* ferroelectric Pca2_1 Hf<sub>0.5</sub>Zr<sub>0.5</sub>O<sub>2</sub>(001) film sandwiched between Ti-terminated TiN(111) electrodes under short-circuit conditions, N = 8 cation planes, ordered alloy, strained rock-salt TiN fitted to the film, atomically sharp single-domain model, polarization referenced to cubic fluorite, Ru replacing the electrode metal in the plane touching the top interface, polarization directed away from the top interface: r2SCAN+rVV10 (remark: not checked against measurements; the film became distorted at an interface) out-of-plane zero-field polarization of the structure in the film's middle (counted from cubic fluorite) 45.0 μC/cm², electric displacement field in the film's middle 42.4 μC/cm², out-of-plane strain in the film's middle (relative to the bulk at the same in-plane lattice) 0.3 %, mean out-of-plane polar cation-anion offset in the bulk 0.29 Å
* short-circuited Mo(110)/ZrO<sub>2</sub>(001)/Mo(110) capacitor with a polar Pca2_1 film, 8 cation planes thick, bcc Mo strained to fit the film, abrupt single-domain model, polarization counted from cubic fluorite, with 1 O removed for each outermost cation at its top interface, polarized toward the top interface: r2SCAN+rVV10 (remark: not checked against measurements) out-of-plane zero-field polarization of the structure in the film's middle (counted from cubic fluorite) 42.1 μC/cm², electric displacement field in the film's middle 39.8 μC/cm², out-of-plane strain in the film's middle (relative to the bulk at the same in-plane lattice) 0.3 %, mean out-of-plane polar cation-anion offset in the bulk 0.29 Å